Calculated properties

When AlB2-type HfB2 (P6/mmm, no. 191) (under uniaxial strain of -3% in the [11-20] direction) is calculated with rev-vdW-DF2, the lowest optical phonon at the zone centre (negative if imaginary) is 430.5 cm⁻¹. When Y2NiZn (P4/mmm, no. 123) is calculated with r²SCAN, the lowest optical phonon at the zone centre (negative if imaginary) is 94.52 cm⁻¹. When AlB2-type NbB2 (P6/mmm, no. 191) (+0.8% (10-10) biaxial strain) is calculated with GGA-PBEsol, the lowest optical phonon at the zone centre (negative if imaginary) is 417.8 cm⁻¹. When GaB2N2P (I-4m2, no. 119) is calculated with GGA-PBEsol, the lowest optical phonon at the zone centre (negative if imaginary) is 220.1 cm⁻¹. When ordered Ta0.5Nb0.5N (Pmc2_1, no. 26) is calculated with GGA-PBEsol, the lowest optical phonon at the zone centre (negative if imaginary) is 92.68 cm⁻¹. We ran GGA-PBEsol on Pb3CdSnS5 (R3m, no. 160) (under uniaxial strain of -0.5% in the [0001] direction) and found that its lowest optical phonon at the zone centre (negative if imaginary) is 36.15 cm⁻¹. When PdCu (P4/mmm, no. 123) (constrained to the AuCu lattice) is calculated with PET-OMAD-S (machine-learned potential), the lowest optical phonon at the zone centre (negative if imaginary) is 148.1 cm⁻¹. We ran MACE-MPA-0 (machine-learned potential) on Bi4As2Se3O (Cm, no. 8) and found that its lowest optical phonon at the zone centre (negative if imaginary) is 23.37 cm⁻¹.